Calculated properties

With DFT-r2SCAN, we obtain for YZr2Sn (Cmcm) a formation energy of -0.54 eV per atom.
As measured, Sr2Al2SiO7 (P-421m) has a formation enthalpy of -941.83 kcal/mol (298 K). With DFT-r2SCAN, we obtain for Sr2Al2SiO7 (P21) a formation energy of -3.33 eV per atom.
Experimentally, LiCN (Pnma) has a formation enthalpy of -121 kJ/mol. Calculations on lithium cyanide (LiCN) (Pnma, #62) with r²SCANh yield a formation energy of -0.33 eV per atom.
With DFT-r2SCAN, we obtain for Co$_2$In$_3$ (P-3m1, #164) (no spin) a formation energy of 0.14 eV per atom.
Calculations on RbAu$_3$Al$_4$ (P4/mmm, #123) with DFT-r2SCAN yield a formation energy of -0.35 eV per atom.
Calculations on yttrium hexaboride (YB$_6$) (Pm-3m, #221) with DFT-PBEsol yield a formation energy of -0.40 eV per atom.
With DFT-r2SCAN, we obtain for Fe6Ga2Al (C2/m) a formation energy of -0.12 eV per atom.
With r²SCAN+rVV10, we obtain for Pd$_8$Se (I4/mmm, #139) a formation energy of -0.03 eV per atom.